Q: What does derived from Eliashberg theory (on r²SCAN's linear response, with PBEsol's spin-orbit correction) give for CaSnAs (space group P4/nmm, tetragonal)?
A: The depairing current density J_d of the defect-free crystal is 1.82 MA/cm².

Q: What does r²SCAN, harmonic give for stannite copper cadmium tin sulphide (space group I-42m, tetragonal)?
A: The 1D u_rms(Sn) at 298 K (r2SCAN) is 0.0949 Å.

Q: What does DFT-r2SCAN give for the (110) surface plane of AgHg2AlSe4 (space group I-4, tetragonal)?
A: The E_surf is 0.4 J m-2.

Q: What does HSE06+D3 give for Hf2Se3S3 (space group Pm) (temperature: 300)?
A: The κ_ph at 300 K along the most thermally conductive direction, from the BTE at the HSE06 level is 17.59 W m-1 K-1, the directionally averaged lattice thermal conductivity κ_L of the isotopically pure crystal at 300 K from the HSE06 phonon BTE is 9.49 W m-1 K-1, the τ_4ph⁻¹/τ_tot⁻¹ for heat-carrying phonons at T = 300 K (HSE06, Boltzmann equation) is 6.6 %, the phonon MFP at 50% of cumulative κ_L at 300 K from the HSE06 Boltzmann transport equation is 66.3 nm, the κ_lat (a axis, 300 K, HSE06 BTE) is 8.74 W m-1 K-1 and the HSE06 phonon thermal conductivity in the b direction at 300 K from Boltzmann transport theory is 17.59 W m-1 K-1.

Task: estimate the DFT-r2SCAN result for VAs (vanadium monoarsenide) (space group Cmcm, orthorhombic).
Answer: proportion of the positive part of the thermal expansion coefficient α at 300 K cancelled by phonons with Grüneisen parameter γ < 0, from the r2SCAN functional 0.00 %, direction-averaged CLTE at 300 K (full QHA with r2SCAN) 11.5 ×10⁻⁶ K⁻¹ and product of the modulus of elasticity E and the squared mean coefficient of linear thermal expansion at 300 K from r²SCAN 23.0 J/(m³ K²)

Task: estimate the DFT-r2SCAN result for the (0001) surface plane of Ta5Al3B (space group P63/mcm, hexagonal).
Answer: electron work function 3.8 eV

Task: estimate the DFT-r2SCAN result for the (10-12) surface plane of CaMg2As2 (space group P-3m1, trigonal).
Answer: E_surf 0.8 J m-2

Q: What does rev-vdW-DF2 give for Cs2Re2S5 (space group R-3c, rhombohedral)?
A: The total magnetic moment per atom is 0.0 μ_B/atom.

Q: What does r²SCAN+DMFT at 600 K with no U on the anions give for Ti5CN4 (space group R-3m, rhombohedral)?
A: The ∫σ_DMFT(ω)dω/∫σ_band(ω)dω for ħω below 0.5 eV is 90 %, the visible light transmittance of a 10 nm film (DMFT) is 65.3 %, the DMFT solar absorptance of a flat metal surface is 36 %, the α_DMFT(λ = 633 nm) is 41.5 per μm, the DMFT reflectance at 633 nm is 54 % and the PM-phase bandgap E_g in the DMFT calculation of optical spectra is 0.0 eV.

Q: What does perturbation theory (r²SCAN) give for SrB2O4 (strontium metaborate) (space group Pbcn, orthorhombic)?
A: The electronic contribution to the dielectric constant as entered in AMSET is 2.6.

Task: estimate the r²SCAN+rVV10 result for CdIn2Se2S2 (space group F-43m, cubic).
Answer: calculated band-gap energy 1.1 eV
In experiments on CdIn2Se2S2 (phase not stated), the band gap is 1.95 eV (298 K).

Q: What does r²SCAN+U give for Li3Ni5O10 (space group P-1)?
A: The enthalpy of formation is -1.3 eV/atom.

Task: estimate the DFT-HSE06 result for MgCd3S4 (space group P-43m, cubic).
Answer: κ_lat (a axis, 300 K, HSE06 BTE) 10.13 W m-1 K-1, HSE06 phonon thermal conductivity in the b direction at 300 K from Boltzmann transport theory 10.13 W m-1 K-1, lattice part of the thermal conductivity parallel to c at 300 K (Boltzmann transport theory, HSE06 hybrid DFT) 10.13 W m-1 K-1, phonon MFP at 50% of cumulative κ_L at 300 K from the HSE06 Boltzmann transport equation 170.3 nm, directionally averaged lattice thermal conductivity κ_L of the isotopically pure crystal at 300 K from the HSE06 phonon BTE 10.46 W m-1 K-1 and τ_4ph⁻¹/τ_tot⁻¹ for heat-carrying phonons at T = 300 K (HSE06, Boltzmann equation) 20.2 %

Q: What does DFT-r2SCAN give for BaSiP2 (space group I-42d)?
A: The density is 3.82 g/cc, the decomposition energy ΔE_d (compound minus competing phases) is 40 meV/atom and the atomization energy per atom is 4.21 eV/atom.

Task: estimate the DFT-r2SCAN result for Zr5Re (space group C2/m, monoclinic).
Answer: density 8.26 g/cc, decomposition energy ΔE_d (compound minus competing phases) 36 meV/atom and DOS at E_F 1.20 per eV per atom

Q: What does rev-vdW-DF2 give for KRhAs (space group P4/nmm, tetragonal)?
A: The average volume per atom is 27 A^3/atom.

Task: estimate the r²SCAN with independent particles and HSE06's gap, where absorption reaches 1 per μm result for Sr(N3)2 (strontium diazide) (space group Fddd, orthorhombic) (remark: 0.38 eV above the gap).
Answer: absorption onset (α = 1 μm⁻¹) 5.38 eV

Q: What does r²SCAN+rVV10 give for the (11-20) surface of Mg2SeS (space group R3m)?
A: The VBM depth below vacuum is 6.5 eV.

Q: What does DFT-r2SCAN give for Ag2GaBS4 (space group I-4, tetragonal)?
A: The κ_L along the highest-κ direction at 300 K (r2SCAN, BTE) is 1.01 W m-1 K-1.

Task: estimate the DFT-r2SCAN result for MgSnAsP (space group I212121, orthorhombic).
Answer: lattice contribution to the thermal conductivity along a at 300 K (Boltzmann transport, r2SCAN functional) 12.81 W m-1 K-1, phonon thermal conductivity along b at 300 K from r²SCAN Boltzmann transport calculations 13.38 W m-1 K-1, r2SCAN BTE lattice thermal conductivity along c at 300 K 13.88 W m-1 K-1, phonon mean-free-path at a normalised accumulated thermal conductivity of 0.5 at 300 K (Peierls–Boltzmann equation, r²SCAN) 217.9 nm, κ_L (avg., isotopically pure, 300 K, r2SCAN-BTE) 13.78 W m-1 K-1 and four-phonon contribution to the total scattering rate of heat-carrying phonons at 300 K (r2SCAN) 8.51 %

Q: What does DFT-r2SCAN give for La4O4TeS2 (space group Amm2, orthorhombic)?
A: The κ_L along the highest-κ direction at 300 K (r2SCAN, BTE) is 6.64 W m-1 K-1.

Task: estimate the strained cells' stresses (r²SCAN) result for AgZn2AlTe4 (space group I-42m, tetragonal).
Answer: longitudinal modulus C_L as entered in AMSET 77 GPa

Q: What does DFT-r2SCAN give for HfZrRu2 (space group Fm-3m)?
A: The bulk modulus is 201 GPa.

Task: estimate the DFT-r2SCAN result for the (0001) surface of SrHf(BO3)2 (space group R-3).
Answer: E_surf 0.9 J m-2